Simulation summary

We ran r2SCAN meta-GGA on interstitial O impurity at a Σ17 asymmetric high-angle grain boundary in bcc Mo (61.9°, (1 -5 5)/(-7 -1 1)) (site 19 of 60, sorted from most to least stable with an ML potential, 0.71 solute atoms nm⁻²) (remark: not checked against measurements) and found that its segregation energy from its most stable site in bulk Mo (negative if bound) is -1.65 eV.